DFT results

| Compound | Symmetry | Theory | Formation energy [eV per atom] |
|---|---|---|---|
| K2MgSiTe4 | I-4 | HSE06 | -0.8 |
| orthorhombic MgCd₂S₃ | Immm | r2SCAN | -1.0 |